Q: What does transition-state theory with Eckart tunneling on PW6B95-D3(BJ)//ωB97X-D3(BJ) give for Zr(N(CH3)2)4(g) + N2H4(g) → Zr(N(CH3)2)3(NH2NH)(g) + HN(CH3)2(g) (remark: the same calculation in ωB97M-V missed its lab check on rates; overstated, as the saddle lies below the reactants)?
A: The common logarithm of the high-pressure limiting rate coefficient in cm³ molecule⁻¹ s⁻¹ at 100 °C is -14.4, the common logarithm of the high-pressure limiting rate coefficient in cm³ molecule⁻¹ s⁻¹ at 200 °C is -14.6, the common logarithm of the high-pressure limiting rate coefficient in cm³ molecule⁻¹ s⁻¹ at 300 °C is -14.6 and the common logarithm of the high-pressure limiting rate coefficient in cm³ molecule⁻¹ s⁻¹ at 400 °C is -14.6.